First-principles data

## α-alumina, Va_O–N_O, charge +3, C2 symmetry
RPBE at r2SCAN's lattice results
bond length N-O (at the defect): 1.566 Å

## amorphous indium gallium zinc oxide with an atomic ratio of In:Ga:Zn = 4:1:1, In atom (bonded to 6 O; 3.36 Å from the defect) at an O vacancy holding two H (charge 0; as two H on metals; the missing O was bonded to 3 In and 1 Zn; nearest metals In at 2.2 Å, Zn at 2.2 Å, In at 2.3 Å, In at 2.5 Å and Ga at 3.2 Å)
HSE06 on r2SCAN geometries results
remark: such values missed their lab check, which had only other elements; a learned potential made the glass
quadrupole coupling C_Q of ¹¹⁵In: 248 MHz

## monoclinic HfO2 [P21/c], S on O's site next to S on O's site, charge -1, spin 1/2, on the O site with 3 Hf at a mean 2.08 Å and the O site with 3 Hf at a mean 2.08 Å, about C1 symmetry, nucleus: S with 4 Hf at 2.40 to 3.09 Å and 1 O at 2.72 Å, part of the defect, 2.41 Å from the atom with the most spin
r2SCAN on HSE06 geometries results
quadrupole coupling eQVzz/h of ³³S: -6.42 MHz
net spin on the atom (in its Voronoi cell): 0.014 electrons

## gaseous LaCl2(OiPr), name: dichloro(isopropoxo)lanthanum
binary-encounter-Bethe (BEB) theory on G0W0 levels//ωB97X-D3(BJ) results
remark: not checked against measurements
total electron-impact ionization cross section at 100 eV: 22.4 Å²
total electron-impact ionization cross section at 200 eV: 17.5 Å²
total electron-impact ionization cross section at 500 eV: 10.1 Å²
total electron-impact ionization cross section at 1000 eV: 6.11 Å²

## interface model 3 of SiO2 on Si(001), Si dangling bond (backed by three Si, a centre of the Pb family) with added CH3 near the interface, 0.9 Å into the Si from interface 1
HISS results
remark: one site in one model; the site was built around H, so may be tight; a lower structure may be missing; its depth differs with its charge; not checked against measurements
binding energy (positive if bound) relative to a free CH3 radical (charge 0 before and after): 2.98 eV
binding energy (positive if bound) relative to a free CH3 radical (Fermi level at the VBM of Si): 2.90 eV
binding energy (positive if bound) relative to a free CH3 radical (Fermi level at mid-gap of Si): 2.98 eV
binding energy (positive if bound) relative to a free CH3 radical (Fermi level at the CBM of Si): 2.77 eV

## gas-phase ion-pair formation e⁻ + Pt(MeCp)HMe2 → Pt(MeCp)HMe⁺ + CH3⁻ + e⁻
ωB97M-V//ωB97X-D3(BJ) results
remark: not checked against measurements
thermochemical threshold energy at 0 K: 9.17 eV

## lone P ad-atom on Ti(0001)
r2SCAN+rVV10 results
remark: not checked against measurements
adsorption energy from the free atom (negative if bound): -5.687 eV

## aluminum nitride [P63mc], brittle cleavage along a (10-10) sheet of Mn solutes occupying Al lattice sites, wurtzite structure, 1.62 Mn per nm² or 1 per 4 primitive cells of the plane, neutral cell, cut between atomic planes 1.79 Å apart, with Al and N outermost on both sides
r2SCAN meta-GGA results
rigid separation energy (at a rigid opening of 0.25 Å): 0.542 J/m²
rigid separation energy (at a rigid opening of 0.45 Å): 1.335 J/m²
rigid separation energy (at a rigid opening of 0.65 Å): 2.155 J/m²
rigid separation energy (at a rigid opening of 0.9 Å): 3.060 J/m²
rigid separation energy (at a rigid opening of 1.4 Å): 4.315 J/m²
rigid separation energy (at a rigid opening of 2.2 Å): 5.189 J/m²

## SiFN(CH3)2* → SiN(CH3)2* + F* on the Mo/Si-terminated (110) surface of tetragonal MoSi2
harmonic transition-state theory on rev-vdW-DF2 results
remark: this method missed its lab check on barriers
log10 of the forward rate constant in s⁻¹ (200 °C): 4.4
log10 of the forward rate constant in s⁻¹ (300 °C): 5.9
log10 of the forward rate constant in s⁻¹ (400 °C): 6.9
log10 of the backward rate constant in s⁻¹ (300 °C, per site at unit coverages): 10.2

## the reaction HCHO* → CH2* + O* on Mo(110) precovered with 4.5 N(CH3)2 per nm², 1.12 nm² cell
harmonic transition-state theory on rev-vdW-DF2 results
remark: this method missed its lab check on clean surfaces' barriers; the layer rearranges into a higher form than its reference, and a lower one may exist
log10 of the forward rate constant in s⁻¹ (200 °C): 6.2
log10 of the forward rate constant in s⁻¹ (300 °C): 7.4
log10 of the forward rate constant in s⁻¹ (400 °C): 8.3
log10 of the backward rate constant in s⁻¹ (300 °C, per site at unit coverages): -7.9

## splitting of surface-bound AlCl3 into adsorbed AlCl2 and one chlorine adatom on the aluminum-terminated (110) face of Al3Ti precovered with 8.6 bromine atoms per square nanometer, 1.4 nm² cell
harmonic transition-state theory on rev-vdW-DF2 results
remark: this method missed its lab check on clean surfaces' barriers; the layer has a lower arrangement that the search missed; the surface itself rearranges; the layer rearranges into a higher form than its reference, and a lower one may exist; may include a further rebuilding of the surface; only an estimate, as no saddle converged; may be too fast, as any rise to the separated fragments isn't counted
log10 of the reaction probability per collision from the gas (300 °C, if the layer doesn't block it): -8.2

## (100) surface of LiF, ligand transfer F* + SiCl3(CH3) → Cl* + SiFCl2(CH3), which hands Cl to a top Li atom (originally bonded to 5 F), 1.18 nm² cell
RPBE//r2SCAN+rVV10 results
remark: not checked against measurements
adsorption energy before reaction (negative if bound): 0.28 eV
reaction energy (from the separated reactants to the adsorbed products, before desorption): 1.09 eV
reaction energy (from the separated reactants to the separated products, in the surface's lowest form found): 0.00 eV

## zinc-blende GaAs [F-43m], Ir on Ga's site, net spin 1 μB at charge +1 and 2 μB at charge 0
r2SCAN meta-GGA results
remark: the spin is unsure; this method missed its lab check
transition level above valence band (+1/0): 0.43 eV
transition level below conduction band (+1/0): 0.53 eV

## 4H-silicon carbide [P63mc], F_i defect, 4H polytype, charge +1, no free-carrier scattering, 1e20 defects/cm³, averaged over directions
HSE06 (partly with r2SCAN force constants) + T-matrix and Boltzmann transport results
remark: the same calculation in r2SCAN missed its lab check on dopants that give free carriers; the defect's scattering is probably a little low; rough, as an atom is too loosely held to be harmonic
lattice thermal conductivity at 300 K (with only the defect's force-constant change, as if it had no mass): 267 W/(m K)

## isolated Nb adatom on the bare TaC(100) surface
RPBE results
remark: the same calculation in r2SCAN+rVV10 missed its lab check on metal adatoms
adsorption energy from the free atom (negative if bound): -3.926 eV

## amorphous indium gallium zinc oxide with an atomic ratio of In:Ga:Zn = 2:1:2, Zn atom (bonded to 4 O; 3.84 Å from the defect) at an O vacancy (charge 0; the missing O was bonded to 3 In and 1 Zn; nearest metals In at 1.7 Å, Zn at 1.8 Å, In at 2.1 Å, In at 2.6 Å and Zn at 3.5 Å)
r2SCAN meta-GGA results
remark: such values missed their lab check; a learned potential made the glass
quadrupole coupling C_Q of ⁶⁷Zn: -24.2 MHz
field-gradient asymmetry η: 0.55